When interstitial O in 3R-MoS2 in R3m (in the growth that favours it most, with chemical potentials relative to the elements of -1.84 eV for O) is calculated with r2SCAN+rVV10 with HSE06 band edges (remark: a lower state may be missing; not checked against measurements), the formation energy (charge 0, Fermi level at VBM) is 1.63 eV and the defect formation energy E^f for a mid-gap Fermi level is 1.63 eV.
We ran rev-vdW-DF2 on Al(CH₃) adsorbed on Al-terminated θ-CuAl₂(001) (1.46 nm² cell) (remark: the surface itself rearranges) and found that its work function at a coverage of 8.9 per nm² is 4.37 eV and its average Bader charge per adsorbate at a coverage of 8.9 nm⁻² is 0.02 e.
When gaseous SnHBr3 (name: tribromohydridotin) is calculated with binary-encounter-Bethe (BEB) theory on Hartree-Fock orbitals with an ωB97M-V threshold (remark: not checked against measurements), the total electron-impact ionization cross section at 12 eV is 0.273 Å², the total electron-impact ionization cross section at 15 eV is 2.75 Å², the total electron-impact ionization cross section at 20 eV is 6.90 Å², the total electron-impact ionization cross section at 30 eV is 11.8 Å², the total electron-impact ionization cross section at 50 eV is 15.0 Å² and the total electron-impact ionization cross section at 70 eV is 15.2 Å².
We ran HISS on a regular Si-Si bond near the interface of SiO2 on Si0.5Ge0.5(001) strained to Si (1.6 Å into the Si0.5Ge0.5 from interface 1, total charge 0, reaction: Si-Si + H2 → Si-H + H-Si) (remark: one path at one site in one model; the reactants have a lower arrangement; not checked against measurements) and found that its energy of the initial state with respect to the neutral site plus free H₂ is 0.81 eV.
When gaseous RhF5 (name: rhodium pentafluoride) is calculated with r2SCAN-D4//ωB97X-D3(BJ) (remark: not checked against measurements), the ionization energy without geometry relaxation is 12.06 eV, the AIE is 12.01 eV, the electron affinity (vertical) is 4.58 eV, the adiabatic electron affinity is 5.16 eV and the VDE (anion) is 5.22 eV.
We ran r2SCAN+rVV10 on a slab model of the antipolar orthorhombic Pbca HfO₂ (001) surface (free-standing, 6 cation layers) (indexed on a 10.0 × 5.2 × 5.0 Å cell, with 2 × (O replaced by 2 F) on each face per 52 Å² cell) (remark: not checked against measurements; the k-mesh can miss a band edge) and found that its E_vac − E_CBM(bulk) averaged over both faces is 4.23 eV.
When an O atom (bonded to 2 In and 2 Ga; 2.39 Å from the defect) at an O vacancy (charge 0; the missing O was bonded to 1 In, 1 Ga and 2 Zn; nearest metals Ga at 1.5 Å, Zn at 1.5 Å, Zn at 2.3 Å, In at 2.7 Å and Ga at 3.4 Å) in amorphous 1:3:2 indium-gallium-zinc oxide is calculated with HSE06 on r2SCAN geometries (remark: such values missed their lab check; a learned potential made the glass), the nuclear quadrupole coupling constant C_Q of ¹⁷O is 2.04 MHz.
When the dissociation of adsorbed CH₃C(O)O into adsorbed CH₂C(O)O and H on Ru(101̄1) is calculated with RPBE//rev-vdW-DF2, the reaction barrier measured from the adsorbed reactant is 1.24 eV.
We ran r2SCAN+rVV10 on the etch step CCl4(g) → CCl3 (near the surface, with no covalent bond to it) + Cl (on 1 Zr), where the CCl3 is held as a cation (CCl4 breaking its C-Cl bond) on pristine monoclinic ZrO₂(1̄11) (1.33 nm² cell) and found that its Cl-C separation at the saddle point (bond broken in the reaction) is 2.85 Å and its lower bound on ν‡, the imaginary frequency at the saddle point is 50 cm⁻¹.
We ran scalar-relativistic ωB97M-V on an isolated pair of neutral Ar and As atoms (lowest electronic state found, relative to the separate atoms) (remark: not checked against measurements) and found that its two-body interaction energy at 1.8 Å separation is 5.239 eV, its two-body interaction energy at 2 Å separation is 3.003 eV, its two-body interaction energy at 2.2 Å separation is 2.031 eV, its two-body interaction energy at 2.4 Å separation is 1.432 eV, its two-body interaction energy at 2.6 Å separation is 0.778 eV and its two-body interaction energy at 2.8 Å separation is 0.409 eV.
When an In atom (bonded to 6 O; 3.66 Å from the defect) (the higher in coupling of 2 such) at an O vacancy holding two H (charge 0; as two H on metals; the missing O was bonded to 4 In; nearest metals In at 2.1 Å, In at 2.2 Å, In at 2.3 Å, In at 2.3 Å and In at 3.4 Å) in amorphous 10:1:1 indium-gallium-zinc oxide is calculated with DFT-r2SCAN (remark: such values missed their lab check, which had only other elements; a learned potential made the glass), the ¹¹⁵In quadrupolar coupling constant C_Q is 198 MHz and the asymmetry parameter η of the electric field gradient tensor is 0.72.
When an O atom (bonded to 1 Ga and 2 Zn at 1.81 to 1.93 Å) in low-density non-crystalline InGaZnO₄ (mass density 5.24 g/cm³) (defect-free, quenched sample 1) is calculated with HSE06 on r2SCAN geometries (remark: such values missed their lab check; a learned potential made the glass), the nuclear quadrupole coupling constant C_Q of ¹⁷O is 5.99 MHz.
When CH3N(CH)CH2CH2N(CH3)CH3 adsorbed on Al/Co-terminated CoAl(110) is calculated with rev-vdW-DF2 (remark: some starts fell apart, so it may be short-lived), the q_ads (Bader) is -0.50 e, the change in work function due to adsorption of one adsorbate per 0.91 nm² is -1.79 eV and the largest harmonic frequency of the adsorbed species is 3026 cm⁻¹.
When As on Si's site in β-Si3N4 in P63/m (charge -2, spin 1/2, about C1 symmetry, nucleus: Si with 4 N at 1.70 to 1.75 Å, 2.7 Å from the atom with the most spin) is calculated with PBEsol on HSE06 geometries (remark: this charge is never the stable one), the net spin within the atom's Voronoi cell is 0.036 electrons.
We ran r2SCAN with semicore states on an O atom (bonded to 1 In and 2 Ga at 1.81 to 2.16 Å) (the lower in coupling of 2 such) in amorphous In-Ga oxide (In:Ga = 1:1) (defect-free, quenched sample 4) (remark: such values missed their lab check; a learned potential made the glass) and found that its nuclear quadrupole coupling constant C_Q of ¹⁷O is 3.97 MHz.
We ran LC-ωPBE-D3(BJ)/SMD//B3LYP-D4 with no outer waters on the aqueous equilibrium [Cu(H2O)6]²⁺ + CHO2⁻ ⇌ [Cu(CHO2)(H2O)5]⁺ + H2O (ligand, in any protonation state: formate) (remark: the same calculation in ωB97M-V/SMD missed its lab check; the method's mean absolute error on like measurements is 8.8 log units) and found that its log10 K_assoc at T = 25 °C is 8.9.
When Sc-doped layered hexagonal GaN (50% of cation sites, layers held flat) (stress-free, one quasi-random Ga24Sc24N48 cell) is calculated with DFT-r2SCAN, the lattice parameter a is 3.526 Å and the cell parameter c is 4.518 Å.
We ran r2SCAN+rVV10 on a C atom (in CO; bonded to O, and to 2 Mo of the surface) of reacted tricarbonyl(1,3-cyclohexadiene)ruthenium (split into C8H8O2Ru (on Mo and O) and CO (on Mo)) on O-covered Mo(110) (0.50 ML, threefold sites, 2×1) (coverage 0.89 per nm²) (remark: other products may be lower) and found that its bonded C–O distance is 1.17 Å, its minimum adsorbate–substrate bond length d(C–Mo) is 2.01 Å, its longest C–Mo(surf) bond length is 2.59 Å and its height z (z = 0 at the top heavy atom of the adsorbate-free surface) is 0.7 Å.
We ran r2SCAN+rVV10 with PBEsol's Born charges and ε∞ on perovskite BaTiO3 with 2 Ta for Ti and 1 Ba vacancy in 8 formula units (lowest arrangement found, stress-free, space group Cm, pseudocubic axes a ≤ b ≤ c, single domain at 0 K and fixed strain) (remark: this method missed its lab check; the cell is polar, so this may be a frozen ferroelectric's response) and found that its lowest principal static dielectric constant is 54.0, its intermediate principal static dielectric constant is 108 and its largest principal zero-frequency dielectric constant is 114.
When LaPtIn in P6̄2m (r2SCAN structure) is calculated with LAK, the ρλ along the a axis at constant λ is 24.7 ×10⁻¹⁶ Ω m², the c-axis ρ₀λ figure of merit in the constant-mean-free-path approximation is 12.9 ×10⁻¹⁶ Ω m² and the resistivity scaling figure of merit ρλ (constant-λ approximation, from orientation-averaged σ) is 18.9 ×10⁻¹⁶ Ω m².
We ran ωB97X-D3(BJ) on gaseous MoClBr4 (name: tetrabromochloromolybdenum) and found that its Mo partial atomic charge (Hirshfeld) is 0.55 e, its Cl partial atomic charge (Hirshfeld) is -0.03 e, its net charge on each Br atom from Hirshfeld population analysis is -0.13 e, its integrated spin density on the Mo atom (Hirshfeld partitioning) is 0.85, its integrated spin density on the Cl atom (Hirshfeld partitioning) is -0.01 and its Hirshfeld spin population ρ_spin of each Br is 0.04.
When H₂O + SiF(OH)₃ → HF + Si(OH)₄ (in water) (undissociated molecules at 1 mol/L in pure water, no explicit solvent) is calculated with r2SCAN-D4/SMD//B3LYP-D4 (remark: checked against only a few measurements; the continuum hydrates HF too weakly), the reaction free energy at 25 °C is 36.2 kJ/mol.
When gaseous PbCl (name: lead monochloride) is calculated with ωB97X-D3(BJ), the Pb partial atomic charge (Hirshfeld) is 0.31 e, the Cl partial atomic charge (Hirshfeld) is -0.31 e, the integrated spin density on the Pb atom (Hirshfeld partitioning) is 0.94 and the integrated spin density on the Cl atom (Hirshfeld partitioning) is 0.06.
When cleavage of the RuO₂–H bond in gas-phase RuO₂H is calculated with ωB97M-V//ωB97X-D3(BJ) (remark: not checked against measurements), the energy required to break the bond at T = 0 K is 2.44 eV.